Computed values

Calculations on the gas-phase fragmentation of GeH2(AsH3)⁺ to H⁺ and neutral GeH(AsH3) with ωB97M-V//ωB97X-D3(BJ) (remark: not checked against measurements) yield a ΔE_diss(0 K) of 8.74 eV.
Calculations on the gas-phase dissociation SnMeI2⁻ → SnMeI⁻ + I with ωB97M-V//ωB97X-D3(BJ) (remark: not checked against measurements) yield a ΔE_diss(0 K) of 3.20 eV.